First-principles data

HSE06 + SOC gives conduction electrons in ThCN (space group C2/m) a largest ratio of power factor to scattering time at 300 K of 16 ×10¹⁰ W/(m K² s), a largest ratio of power factor to scattering time at 600 K of 28 ×10¹⁰ W/(m K² s) and a largest ratio of power factor to scattering time at 900 K of 40 ×10¹⁰ W/(m K² s). HSE06 + SOC predicts that conduction electrons in CaGaB3O7 (space group Cmme) has a largest ratio of power factor to scattering time at 300 K of 3.2 ×10¹⁰ W/(m K² s), a largest ratio of power factor to scattering time at 600 K of 8.6 ×10¹⁰ W/(m K² s) and a largest ratio of power factor to scattering time at 900 K of 15 ×10¹⁰ W/(m K² s). r2SCAN + SOC gives electrons in Ag2Ga2TeSe3 (space group C2) a largest ratio of power factor to scattering time at 300 K of 1.2 ×10¹⁰ W/(m K² s), a largest ratio of power factor to scattering time at 600 K of 3.3 ×10¹⁰ W/(m K² s) and a largest ratio of power factor to scattering time at 900 K of 5.9 ×10¹⁰ W/(m K² s). r2SCAN + SOC predicts that conduction electrons in Cu3VSeS3 (space group R3m) (remark: The undoped crystal's own electrons and holes change the coefficient by 10 μV/K or more up to 10¹⁹ per cm³ at 900 K, and the second set's often at heavier doping and lower temperature too. Those values, of which some even have their sign reversed, hang on the gap, and on giving electrons and holes the same relaxation time. r2SCAN usually makes a gap too narrow. HSE06 gives these bands a gap of 1.88 eV) has a largest ratio of power factor to scattering time at 300 K of 15 ×10¹⁰ W/(m K² s), a largest ratio of power factor to scattering time at 600 K of 25 ×10¹⁰ W/(m K² s) and a largest ratio of power factor to scattering time at 900 K of 28 ×10¹⁰ W/(m K² s). r2SCAN + SOC predicts that electrons in SnO (space group Cmce) has a largest ratio of power factor to scattering time at 300 K of 11 ×10¹⁰ W/(m K² s), a largest ratio of power factor to scattering time at 600 K of 32 ×10¹⁰ W/(m K² s) and a largest ratio of power factor to scattering time at 900 K of 59 ×10¹⁰ W/(m K² s). r2SCAN + SOC predicts that conduction electrons in Ba2SrTi2O7 (space group I4/mmm) has a largest ratio of power factor to scattering time at 300 K of 8.1 ×10¹⁰ W/(m K² s), a largest ratio of power factor to scattering time at 600 K of 19 ×10¹⁰ W/(m K² s) and a largest ratio of power factor to scattering time at 900 K of 29 ×10¹⁰ W/(m K² s). HSE06 + SOC gives conduction electrons in GeSbTe3 (space group R-3) a largest ratio of power factor to scattering time at 300 K of 21 ×10¹⁰ W/(m K² s), a largest ratio of power factor to scattering time at 600 K of 45 ×10¹⁰ W/(m K² s) and a largest ratio of power factor to scattering time at 900 K of 59 ×10¹⁰ W/(m K² s). r2SCAN + SOC predicts that free holes in indium orthotantalate (InTaO4) (space group Cmmm) has a largest ratio of power factor to scattering time at 300 K of 5.6 ×10¹⁰ W/(m K² s), a largest ratio of power factor to scattering time at 600 K of 21 ×10¹⁰ W/(m K² s) and a largest ratio of power factor to scattering time at 900 K of 43 ×10¹⁰ W/(m K² s). HSE06 + SOC gives conduction electrons in Tl4GeS4 (space group Cc) a largest ratio of power factor to scattering time at 300 K of 12 ×10¹⁰ W/(m K² s), a largest ratio of power factor to scattering time at 600 K of 24 ×10¹⁰ W/(m K² s) and a largest ratio of power factor to scattering time at 900 K of 30 ×10¹⁰ W/(m K² s). r2SCAN + SOC predicts that conduction electrons in SrSnSe2 (space group Cm) (remark: The undoped crystal's own electrons and holes change the coefficient by 10 μV/K or more up to 10¹⁸ per cm³ at 600 K and up to 10¹⁹ at 900 K, and the second set's often at heavier doping and lower temperature too. Those values hang on the gap, and on giving electrons and holes the same relaxation time. r2SCAN usually makes a gap too narrow. HSE06 gives these bands a gap of 0.62 eV) has a largest ratio of power factor to scattering time at 300 K of 5.4 ×10¹⁰ W/(m K² s), a largest ratio of power factor to scattering time at 600 K of 24 ×10¹⁰ W/(m K² s) and a largest ratio of power factor to scattering time at 900 K of 54 ×10¹⁰ W/(m K² s). HSE06 + SOC predicts that free holes in Ga2Te2S (space group Imm2) has a maximum power factor per unit relaxation time (PF/τ) for Seebeck magnitudes ≥ 100 μV/K at 300 K of 7.5 ×10¹⁰ W/(m K² s). HSE06 + SOC predicts that free holes in YWN3 (space group Ama2) has a largest ratio of power factor to scattering time at 300 K of 29 ×10¹⁰ W/(m K² s), a largest ratio of power factor to scattering time at 600 K of 46 ×10¹⁰ W/(m K² s) and a largest ratio of power factor to scattering time at 900 K of 50 ×10¹⁰ W/(m K² s).